Calculated properties

cubic CsCoBr₃ [Pm3̄m] by PET-OMat-S (machine-learned potential) (remark: not the ground state) => formation energy -1.0 eV/atom
monoclinic Zr₂GaSe₄ [P2/m] by MACE-MPA-0 (machine-learned potential) => formation energy -1.1 eV/atom
tetragonal Rh₈Fe [I4/mmm] by WC (remark: doubtful: it includes the strain energy of another functional's geometry) => formation energy 0.0 eV/atom
rhombohedral PdAg₂Zn₂ [R3̄m] by PET-OMat-S (machine-learned potential) => formation energy -0.2 eV/atom
CuAgN2C2O2 [P-1], P-1 order with 100% unlike pairs by MACE-MPA-0 (machine-learned potential) (remark: doubtful: it includes the strain energy of another functional's geometry) => formation energy 0.2 eV/atom
cubic Cu₂Sn₃Pb [Pn3̄m] by DFT (LDA) (remark: doubtful: it includes the strain energy of another functional's geometry) => formation energy 0.1 eV/atom
tetragonal TiCo₄Al₃ [I4/mmm] by AM05 (remark: doubtful: it includes the strain energy of another functional's geometry) => formation energy -0.6 eV/atom
trigonal TaPtSSe₃ [P3m1] by rVV10 => formation energy -0.6 eV/atom
trigonal Pb₂W₂S₃Se₅ [P3m1] by rev-vdW-DF2 => formation energy -0.1 eV/atom
tetragonal Sr₂RhCoN [P4/mmm] by DFT-HSE06 (remark: doubtful: it includes the strain energy of another functional's geometry) => formation energy -0.3 eV/atom
hexagonal V₂GaSi [P6₃/mmc] by DFT-PBEsol => formation energy 0.0 eV/atom
triclinic PdPtNi₂Si₄ [P1], P1-ordered, unlike-pair fraction 67% by BEEF-vdW (remark: doubtful: it includes the strain energy of another functional's geometry) => formation energy -0.5 eV/atom